Computed values

amorphous InGaZnO4 quenched at 3 K/ps, O atom (bonded to 2 In and 2 Zn at 2.04 to 2.17 Å), defect-free, quenched sample 5 | HSE06 on r2SCAN geometries (remark: such values missed their lab check; a learned potential made the glass) | quadrupole coupling C_Q of ¹⁷O 3.51 MHz